Ta3Si2 (I-42m), temperature: 1500, phases: crystal by DFT (r2SCAN) → volume of the crystal at 1500 K, by ab initio dynamics 16.81 Å³ per atom